LAK on r2SCAN geometries gives a Zn atom (bonded to 4 O at 1.86 to 2.04 Å) in amorphous InGaZnO4 cooled from the melt at 270 K/ps (quenched, defect-free, sample ID 4) (remark: such values missed their lab check; a learned potential made the glass) a ⁶⁷Zn quadrupole coupling constant (C_Q) of -23.9 MHz.